DFT results

Al5 As1 Ga2 N8 (P-42m), on the lattice of InGa2Al5N8 / PBE / avg. NN distance rNN 1.932 Å / mean distance d_avg of the 4 nearest atoms from the As site 2.144 Å
Al4 As1 P2 Sb1 (Cm), on the lattice of Ga4P2AsSb / PBE / avg. NN distance rNN 2.439 Å / mean distance d_avg of the 4 nearest atoms from the Al site 2.492 Å
Cd1 Ni1 O2 (R-3m), +2.4% biaxial strain in the (0001) plane, other dimensions held / PBE / avg. NN distance rNN 2.235 Å / shortest center-to-vertex distance in the Ni coordination polyhedron 2.181 Å / first-shell Ni bond distance (max.) 2.181 Å
Ga1 Th1 (Pnma), +1.5% uniaxial strain along [001], other dimensions held / r²SCAN / avg. NN distance rNN 2.884 Å / shortest center-to-vertex distance in the Th coordination polyhedron 3.134 Å / first-shell Th bond distance (max.) 3.326 Å